Calculated properties

compound  symmetry  system  method  remark  result
hydroxylated rutile SnO₂(110) at terminal and bridging OH coverages of 4.7 and 4.7 per nm²  -  reaction OH* + NH3 → NH2* + H2O (surface group's replacement), in-plane supercell area 1.29 nm²  r2SCAN+rVV10  sensitive to the slab's thickness  ZPE shift of the forward reaction barrier, from the adsorbed state -0.10 eV; zero-point vibrational contribution to the energy of the activated complex, relative to the separated reactants 0.01 eV; zero-point vibrational energy (ZPVE) correction to the adsorption energy of the reactant before it reacts 0.10 eV
Mg at the coherent Cu(111)–2 ML h-BN interface  -  energetically preferred site, 0.66 nm² of interface per solute atom, 1:1 surface cells matched at 0°, mismatch strain of 0.7% and 0.7% taken up by BN  r2SCAN+rVV10  an idealized interface, with no sites tried inside the BN  closest Mg-N separation at the solute atom 2.53 angstrom; closest Mg-Cu separation at the solute atom 2.62 angstrom; closest Mg-B separation at the solute atom 3.02 angstrom; q_Bader of the Mg solute 1.57 e; Voronoi volume of the Mg solute 15.2 Å3
bare Mo(110)  -  surface Mo atom (bonded to H and 10 Mo, and to 2 C of the adsorbate; 0.1 Å above the adsorbate-free surface's top heavy atom) beside intact adsorbed (2,4-dimethylpentadienyl)(ethylcyclopentadienyl)ruthenium, coverage 0.89 per nm²  r2SCAN+rVV10  partly dissociated, with a bond stretched by over 18%  length of the Mo–H bond 2.10 angstrom; shortest Mo–Mo bond 2.72 angstrom; length of the longest molybdenum–molybdenum bond 3.15 angstrom; minimum Mo–C bond distance to the adsorbed species 2.42 angstrom; length of the longest molybdenum–carbon bond to the adsorbed species 2.53 angstrom
m-hafnia  -  Ir interstitial defect, charge +2, spin 1/2, about Ci symmetry, nucleus: Hf with 7 O at 2.04 to 2.23 Å, 7.03 Å from the atom with the most spin, mean of 2 alike  DD-PBE0 on HSE06 geometries  hardly checked against measurements for such a metal; the isotropic part lacks core polarization  isotropic component of the ¹⁷⁷Hf hyperfine tensor 2.19 MHz; dipolar ¹⁷⁷Hf hyperfine coupling constant T (A∥ = a_iso + 2T) 0.12 MHz
o-Hf₀.₅Zr₀.₅O₂ (Pca2₁, polar)  -  biaxially strained (-1%) (011) film, single Hf₁₆Zr₁₆O₆₄ SQS, coherent polarization reversal by exchange of the polar and nonpolar spacer layers  LDA  the same calculation in r2SCAN+rVV10 missed its lab check; real films switch at far lower fields  intrinsic coercive field for forward switching, from the steepest slope of the energy path 13.9 MV/cm; theoretical intrinsic coercivity from the steepest slope of the polarization-reversal path, backward 13.9 MV/cm
ZrSi2  Cmcm  Ca on Zr's site, rich limits set by the pure elements or spontaneous vacancies, ignoring other compounds  optB86b-vdW on r2SCAN geometries  not checked against measurements  Ca impurity formation energy in the Zr-rich limit, referenced to bulk Ca 1.53 eV; Ca impurity formation energy in the Si-rich limit, referenced to bulk Ca -0.48 eV
β2(2×4) reconstruction of otherwise bare GaAs(001)  -  reaction AsH3(g) + CH3* → AsH2* + CH4(g) (exchange with a surface group; the molecule's H atom bonds to the surface group's C atom, and the rest of the molecule stays on the surface) at a surface Ga atom at the trench's edge, neighbouring As site occupied by H, cell area 2.55 nm²  transition-state theory on RPBE//r2SCAN+rVV10  not checked against measurements  log₁₀ of the rate of crossing the barrier from the gas, per free site, in s⁻¹, at p = 1 Torr and T = 400 °C -8.0; log₁₀ of the rate of crossing the barrier from the gas, per free site, in s⁻¹, at p = 1 Torr and T = 550 °C -6.1
Al₂SbAs  P-4m2  substitutional Zr on the Al site, chemically ordered alloy, growth conditions giving the lowest formation energy, Δμ(Zr) = -1.66 eV, Δμ(Al) = -0.15 eV with respect to elemental Zr and Al  r2SCAN+rVV10 with HSE06 band edges + a polaron self-interaction correction  not checked against measurements  formation energy at the VBM for charge state 0 2.45 eV
amorphous SiO2 on amorphous InGaZnO4 (model 2)  -  O atom (bonded to 1 H at 0.97 Å, 2 Zn at 2.00 to 2.10 Å and 1 In at 2.24 Å; bonded to the added H; 2.6 Å into the amorphous InGaZnO4 from the interface) at an O vacancy with added H and F (charge +2; 0.9 Å into the amorphous InGaZnO4 from the interface) in a stack  PBEsol ΔSCF on HSE06 geometries  atoms' shifts narrowly missed their lab check; one small model of the interface  O 1s core-electron binding energy shift (ΔCEBE), zeroed at the interior average of the amorphous InGaZnO₄ film without the defect 2.39 eV; initial-state contribution to the O 1s core-level shift relative to the mean line position inside defect-free amorphous InGaZnO₄ 1.71 eV; total minus initial-state O 1s BE shift, both measured from the mean line inside the amorphous InGaZnO₄ with the defect absent 0.68 eV
surface reaction HCN(ads) → CN(ads) + H(ads) on IrAl(110) (Al/Ir termination, Al precoverage 15.6 nm⁻²)  -  slab cell with a surface area of 1.02 nm²  optB88-vdW//rev-vdW-DF2  the same calculation in rev-vdW-DF2 missed its lab check on clean surfaces' barriers; the surface itself rearranges  activation energy of the reverse reaction from the separately adsorbed products 1.03 eV
cyclo[CH₂CH₂CH₂CH₂CH]* + * → cyclo[CH₂CH₂CH₂CHCH]* + H* over Cu(111)  -  -  r2SCAN+rVV10//rev-vdW-DF2  the same calculation in rev-vdW-DF2 missed its lab check  Ea from the adsorbed reactant 0.46 eV
zinc-blende SiGe  -  substitutional Au on the Si site, an ordered alloy, charge +1, spin 1, about C1 symmetry, nucleus: Ge with 3 Si at 2.38 to 2.41 Å and 1 Au at 2.49 Å, 2.49 Å from the atom with the most spin  HSE  the ground state is unsure; the isotropic part lacks core polarization  smallest-magnitude principal value of the ⁷³Ge hyperfine tensor -8.93 MHz; ⁷³Ge A-tensor principal component (second largest in magnitude) -9.53 MHz; germanium-73 hyperfine interaction along the principal axis of strongest coupling -28.3 MHz